Simulation summary

We ran r2SCAN on HSE06 geometries on a defect pair of an O interstitial and an O interstitial (Oᵢ–Oᵢ) in monoclinic HfZrO₄ (HZO) (Pc) (polar orthorhombic phase, Hf and Zr in alternate (001) planes, charge -1, spin 1/2, about C1 symmetry, nucleus: Hf with 7 O at 2.06 to 2.24 Å, 2.06 Å from the atom with the most spin) (remark: this charge is never the stable one) and found that its integrated spin magnetization in the atom's Voronoi volume is -0.009 electrons.

When a defect pair of a substitutional As atom and a Si vacancy (As_{Si}–V_{Si}) in Si (silicon) (charge 0, spin 1/2, about Cs symmetry, nucleus: Si with 4 Si at 2.36 Å, 3.82 Å from the atom with the most spin) is calculated with HSE06 hybrid DFT, the integrated spin magnetization in the atom's Voronoi volume is 0.037 electrons, the PAW-sphere s spin population of the atom is 0.003 electrons, the net p-electron spin within the atom's projector augmented-wave sphere is 0.014 electrons and the d-projected spin magnetization within the atom's PAW sphere is 0.001 electrons.

When B on C's site next to N on C's site in 4H-SiC (P63mc) (4H polytype, charge +1, spin 1/2, on the hexagonal site of C and the quasi-cubic site of C, about C1 symmetry, nucleus: Si with 2 C at 1.87 Å, 1 N at 1.91 Å and 1 B at 1.92 Å, 1.92 Å from the atom with the most spin) is calculated with r2SCAN on HSE06 geometries, the integrated spin magnetization in the atom's Voronoi volume is 0.003 electrons.

When a defect pair of an O monovacancy and an O monovacancy (V_{O}–V_{O}) in monoclinic hafnia (charge -1, spin 1/2, on the O site with 4 Hf at a mean 2.20 Å and the O site with 4 Hf at a mean 2.20 Å, about Ci symmetry, nucleus: Hf with 5 O at 2.05 to 2.25 Å, with the most spin, mean of 2 alike) is calculated with HSE06 hybrid DFT, the integrated spin magnetization in the atom's Voronoi volume is 0.276 electrons, the PAW-sphere s spin population of the atom is 0.002 electrons, the net p-electron spin within the atom's projector augmented-wave sphere is 0.005 electrons and the d-projected spin magnetization within the atom's PAW sphere is 0.154 electrons.

When a vacancy of O next to a vacancy of Si in Si2N2O (Cmc21) (charge -1, spin 1/2, about C1 symmetry, nucleus: Si with 3 N at 1.63 to 1.78 Å and 1 O at 1.67 Å, 4.45 Å from the atom with the most spin) is calculated with DD-PBE0 on HSE06 geometries, the integrated spin magnetization in the atom's Voronoi volume is 0.004 electrons.

When a defect pair of a C-for-O substitution and F at an interstitial site (C_{O}–Fᵢ) in α-quartz silicon dioxide (P3₂21) (charge 0, spin 1/2, about C1 symmetry, nucleus: C with 1 F at 1.36 Å and 2 Si at 1.82 Å, part of the defect and with the most spin) is calculated with r2SCAN on HSE06 geometries, the integrated spin magnetization in the atom's Voronoi volume is 0.763 electrons.

When Ti at an interstitial site (Tiᵢ) in β-silicon nitride (charge +2, spin 1, about S6 symmetry, nucleus: Si with 4 N at 1.72 to 1.75 Å, 4.54 Å from the atom with the most spin, mean of 6 alike) is calculated with PBEsol on HSE06 geometries, the integrated spin magnetization in the atom's Voronoi volume is 0.002 electrons.

We ran r2SCAN on HSE06 geometries on a vacancy of O in hexagonal La2O3 (P-3m1) (charge -1, spin 1/2, on the O site with 6 La at a mean 2.73 Å, about C3v symmetry, nucleus: La with 7 O at 2.31 to 2.76 Å, 3.86 Å from the atom with the most spin, mean of 3 alike) (remark: this charge is never the stable one; the defect's images may have set the spin's place) and found that its integrated spin magnetization in the atom's Voronoi volume is 0.007 electrons.